Calculated properties

crystal & case & theory & remark & d_min(Hf–O) [Å] & longest Hf–O bond [Å] & d_min(Hf–F) [Å] & longest Hf–F bond [Å] & Hf–Cl(ads) bond length [Å] \\
\hline
fluorinated monoclinic HfO2(001), with 7.6 bridging F per nm² & surface Hf atom (bonded to 4 O and 2 F, and to Cl of the adsorbate; 1.0 Å below the adsorbate-free surface's top heavy atom) beside intact adsorbed SiMe3Cl, coverage 0.95 per nm² & r2SCAN+rVV10 & one of several forms of this termination; the surface is metastable, as it has a lower form; at best metastable, as a reacted form is lower & 1.93 & 2.21 & 2.10 & 2.15 & 2.81 \\